DFT results

Formula & Symmetry & Case & Method & Remark & max. atomic spin moment m$_{s}$ [μ_B] \\
\hline
HgCrF6 & R-3 & - & r²SCAN & - & 1.721 \\
A-type samaria & - & (0001) surface, 5.8 Å thick film & HISS & - & 4.869 \\
Eu2CN2Cl2 & C2/m & - & HSE12 & - & 6.878 \\
CrSnO$_{4}$ & I$\bar{4}$m2, #119 & - & HSE06 & - & 1.956 \\
Li$_{2}$ReBr$_{6}$ & P$\bar{3}$1m, #162 & freestanding sheet, 2-layer & vdW-DF2 & not the ground state & 2.395 \\
Ta2VO6 & P42/mnm & - & r²SCAN & not the ground state & 2.216 \\
Mg$_{2}$V$_{3}$O$_{8}$ & C2/m, #12 & - & r²SCAN & - & 0.830 \\
barium & - & (0001) surface slab, thickness ~14 Å, Eu replacing the outermost Ba atoms & HSE12 & - & 6.849 \\
EuFCl & P4/nmm, #129 & - & OFR2 & - & 6.475 \\
RbCrSe2 & P-3m1 & (11-20) surface, 5.7 Å film & HSEsol & doubtful: the run may have ended in a false, metastable or unconverged electronic or spin state & 3.451 \\
MnBiS2Br & C2/m & - & HSE06 & not the ground state & 4.623 \\
HNiOCl & R3m, #160 & (010) surface, 6.5 Å thick film & HISS & doubtful: the result may have an error that comes from the set-up or the analysis & 1.737 \\
Cs$_{2}$LiBi & Cmcm, #63 & neutral bismuth vacancy ($\mathrm{V_{Bi}}$), cell size N$_{atoms}$ = 32 & HSE06 & - & 0.065 \\
LaCrS$_{3}$ & Pnma, #62 & (001) surface, 6.5 Å thick film & optB88-vdW & - & 3.066 \\
silver nickelate & C2/c, #15 & (001) surface, 9.9 Å thick film & HSE06 & - & 0.948 \\
LaFeAl2O6 & R3 & - & optB88-vdW & not the ground state & 3.918 \\
Nb$_{3}$Fe & P4/mmm, #123 & - & PBEsol & doubtful & 0.286 \\
NaMn$_{3}$O$_{6}$ & C2/m, #12 & - & LDA & - & 2.487 \\
HoOH & F$\bar{4}$3m, #216 & - & HSE06 & - & 3.927 \\
samarium orthoferrite & Pnma, #62 & - & HSE06 & - & 4.931 \\
Y$_{2}$H$_{2}$ClI$_{3}$ & P3m1, #156 & neutral yttrium vacancy ($\mathrm{V_{Y}}$) (site 1 of 2), cell size N$_{atoms}$ = 32 & MS1 & - & 0.247 \\
V$_{2}$MnPd$_{8}$ & C2/m, #12 & (001) surface, 11.7 Å thick film & HSE06 & - & 4.475 \\
Cu$_{2}$CoSiO$_{5}$ & C2/m, #12 & - & HSE06 & doubtful & 2.730 \\
strontium orthogermanate & P2$_{1}$/c, #14 & substitutional bismuth impurity at the strontium site ($\mathrm{Bi_{Sr}}$) (8-fold site), 1 of 8 replaced & PBEsol & doubtful: differences from other cells or methods may come from unequal k-meshes, smearings or other settings & 0.227 \\